Calculated properties

r²SCAN on r²SCAN+rVV10 geometries gives a free-standing (001) slab of polar orthorhombic (Pca21) Hf<sub>0.5</sub>Zr<sub>0.5</sub>O<sub>2</sub> with 6 cation layers (polar axis c, Hf and Zr in alternate planes, 1×2 cell, with 2 × (OH⁻ added on the positive face and H⁺ added on the negative face), doped with 1 Mg for Hf and 1 O vacancy per 53 Å² cell, dopants in the outermost cation layer at the polarization's positive face) (remark: the same calculation in r2SCAN+rVV10 missed its lab check; the doped film is only metastable with the dopants in the middle; includes a rearrangement of a face with the dopants in the middle) a segregation energy relative to the film midplane, with E<sub>seg</sub> < 0 meaning segregation is favourable of -0.602 eV per Mg.